PET-MAD-S 1.6 (machine-learned potential) predicts that tetragonal WIrRhAl (I4/mmm) has a transverse speed of sound in a polycrystal of 3.091 km/s and an elastic Debye temperature of 422.2 K.

PET-MAD-S 1.6 (machine-learned potential) gives monoclinic Pb3GeSi14C2 (Pm) a transverse speed of sound in a polycrystal of 3.114 km/s and an elastic Debye temperature of 374.6 K.

MACE-MPA-0 (machine-learned potential) predicts that monoclinic Ag4MnCoAl2S8 (C2) has a transverse speed of sound in a polycrystal of 1.774 km/s and an elastic Debye temperature of 215.2 K.

EAM (force field) gives orthorhombic Pd5AuCu4 (Amm2) (remark: doubtful: it relaxed to a cell whose proportions differ from the given one's by over 8%) a transverse speed of sound in a polycrystal of 1.888 km/s and an elastic Debye temperature of 263.5 K.